Computed values

formula; space group; case; functional; result
Cu; Fm-3m; Mo-B pair (Mo on Cu's site and interstitial B), supercell of 108 sites, pair distance 2.29 Å, 3 shared host neighbours, B with 6 neighbouring Cu; DFT (r2SCAN); "change in the relaxation volume on pairing -0.2 Å³; largest displacement of a host atom 0.41 Å; Bader charge of Mo 0.68 e; shortest Mo-Cu distance 2.59 Å; displacement of Mo off the lattice site 0.27 Å; Bader charge of B -0.34 e"
Al; Fm-3m; Co-O pair (Co on Al's site and interstitial O), 108-site supercell, pair distance 2.10 Å, no shared host neighbors, O coordinated to 3 Al; DFT (r2SCAN); "change in the relaxation volume on pairing 3.4 Å³; largest displacement of a host atom 0.10 Å; Bader charge of Co -1.55 e; shortest Co-Al distance 2.49 Å; displacement of Co off the lattice site 0.37 Å; Bader charge of O -1.73 e"
CuAl2 intermetallic; I4/mcm; F-O pair (interstitial F and interstitial O), θ-phase structure, supercell of 96 sites, pair separation 4.47 Å, no shared host neighbors, F with 2 Al neighbors, O with 4 Al neighbors; DFT (r2SCAN); "change in the relaxation volume on pairing 0.2 Å³; largest displacement of a host atom 0.43 Å; shortest F-Al distance 1.78 Å; shortest O-Al distance 1.90 Å"
Rh; Fm-3m; N-O pair (interstitial N and interstitial O), 108-site supercell, 2.30 Å apart, sharing 1 host neighbour, N beside 4 Rh, O beside 4 Rh; DFT (r2SCAN); "change in the relaxation volume on pairing 1.6 Å³; largest displacement of a host atom 0.37 Å; Bader charge of N -0.81 e; shortest N-Rh distance 1.85 Å; Bader charge of O -0.84 e; shortest O-Rh distance 1.86 Å"
Ru; P63/mmc; Al-C pair (Al on Ru's site and interstitial C), 96-site supercell, 2.07 Å apart, sharing 2 host neighbours, C beside 5 Ru; DFT (r2SCAN); "change in the relaxation volume on pairing -0.7 Å³; largest displacement of a host atom 0.11 Å; Bader charge of Al 2.09 e; shortest Al-Ru distance 2.56 Å; displacement of Al off the lattice site 0.16 Å; Bader charge of C -1.12 e"
Mo; Im-3m; Al-C pair (Al on Mo's site and interstitial C), supercell of 108 sites, pair distance 2.22 Å, 4 shared host neighbours, C with 5 neighbouring Mo; DFT (r2SCAN); "change in the relaxation volume on pairing 0.3 Å³; largest displacement of a host atom 0.36 Å; Bader charge of Al 1.25 e; shortest Al-Mo distance 2.77 Å; displacement of Al off the lattice site 0.03 Å; Bader charge of C -1.66 e"
Ag; Fm-3m; In-Zn pair (In on Ag's site and Zn on Ag's site), supercell of 108 sites, pair distance 3.01 Å, ideal sites 2.90 Å apart, 4 shared host neighbours; DFT (r2SCAN); "change in the relaxation volume on pairing 1.3 Å³; largest displacement of a host atom 0.03 Å; Bader charge of In 0.43 e; shortest In-Ag distance 2.91 Å; displacement of In off the lattice site 0.00 Å; Bader charge of Zn 0.30 e"